Calculated properties

monoclinic HfO2(001) film on an amorphous SiO2 substrate, O atom (bonded to 1 Si at 1.71 Å and 2 Hf at 2.08 to 2.12 Å; 2.0 Å from the defect's centre; 0.1 Å into the monoclinic HfO2 from the interface) at an O vacancy (charge -1; spin moment 1 μB; 0.2 Å into the monoclinic HfO2 from the interface) in a stack / PBEsol ΔSCF on HSE06 geometries (remark: atoms' shifts narrowly missed their lab check; one small model of the interface; the mean of any spin-split line) / core-level O 1s binding-energy shift (relative to the mean line inside the monoclinic HfO2 without the defect): -0.12 eV
monoclinic hafnium(IV) oxide, Na_{Hf} defect, net spin 1 μB at charge -2 and 0 μB at charge -3 / HSE06 (remark: one charge is never the lowest (negative U); the host also self-traps holes; from an extrapolated curve; such barriers missed their lab check, and real ones can be far lower) / classical capture barrier from the configuration-coordinate curves (hole capture at charge -3): 0.00 eV / Marcus capture barrier (hole capture at charge -3): 0.00 eV